Calculated properties

crystal, case, functional, remark, initial-state N 1s chemical shift referenced to the substrate signal [eV]
bare TiN (100) substrate, "N atom (bonded to 2 C and Sn; N-C 1.44 to 1.45 Å, N-Sn 2.03 Å; one of 2 alike) of intact adsorbed Sn(NMe2)4, areal coverage of 0.86 per square nanometer", r²SCAN ΔSCF on r²SCAN+rVV10 geometries, "its lab check passed, but had no case like this; at best metastable, as a reacted form is lower", 1.15
"clean, distorted cubic TaN(100) surface", "N atom (bonded to 3 C, and to Ta of the surface) of intact adsorbed NMe3, areal coverage of 0.65 per square nanometer", r²SCAN ΔSCF on r²SCAN+rVV10 geometries, "its lab check passed, but had no case like this; the thin slab distorts; the surface is metastable, as it has a lower form; the slab is probably too thin, so it may be 0.4 eV off", 1.31